Computed values

Sn2MnLa6S14 (P3)
functional: r²SCAN
total magnetic moment per atom: 0.2 Bohr magnetons per atom